DFT results

## single Ir adatom at an A-type step on Ir(111) with 50% Ti in the edge row, at every other site
transition-state theory on r²SCAN+rVV10 results
remark: this method missed its lab check on barriers; the added element's arrangement is assumed
downhill hop rate across the step edge, per path, 25 °C: 0.0079 s⁻¹
downhill hop rate across the step edge, per path, 100 °C: 6.5 s⁻¹
downhill hop rate across the step edge, per path, 250 °C: 14000 s⁻¹
downhill hop rate across the step edge, per path, 400 °C: 960000 s⁻¹

## Ru(0001) B step with a triangular microfacet, Ti at every third edge position and a single Ru adatom at it
transition-state theory on RPBE with PBEsol's prefactor results
remark: the same calculation in r2SCAN+rVV10 missed its lab check on barriers; the adatom is metastable, as it's lower once it enters or rearranges the surface; functionals disagree on its spin; the added element's arrangement is assumed
downhill hop rate across the step edge, per path, 25 °C: 0.00037 s⁻¹
downhill hop rate across the step edge, per path, 100 °C: 0.57 s⁻¹
downhill hop rate across the step edge, per path, 250 °C: 2400 s⁻¹
downhill hop rate across the step edge, per path, 400 °C: 240000 s⁻¹

## a single Cu adatom at a B step (with a triangular microfacet), with In in every second site of its edge, of Cu(111)
transition-state theory on PBEsol with r²SCAN+rVV10's prefactor results
remark: the same calculation in r2SCAN+rVV10 missed its lab check on barriers; the adatom is metastable, as it's lower once it enters or rearranges the surface; the added element's arrangement is assumed
downhill hop rate across the step edge, per path, 25 °C: 1300 s⁻¹
downhill hop rate across the step edge, per path, 100 °C: 120000 s⁻¹
downhill hop rate across the step edge, per path, 250 °C: 1.9e+07 s⁻¹
downhill hop rate across the step edge, per path, 400 °C: 3.2e+08 s⁻¹

## homoepitaxial Mo adatom at a close-packed step of Mo(110), In solute atoms sitting in every other site of the step edge
transition-state theory on PBEsol with r²SCAN+rVV10's prefactor results
remark: the same calculation in r2SCAN+rVV10 missed its lab check on barriers; the adatom is metastable, as it's lower once it enters or rearranges the surface; the added element's arrangement is assumed
downhill hop rate across the step edge, per path, 25 °C: 1.6e-27 s⁻¹
downhill hop rate across the step edge, per path, 100 °C: 1.6e-19 s⁻¹
downhill hop rate across the step edge, per path, 250 °C: 2.1e-10 s⁻¹
downhill hop rate across the step edge, per path, 400 °C: 2.3e-05 s⁻¹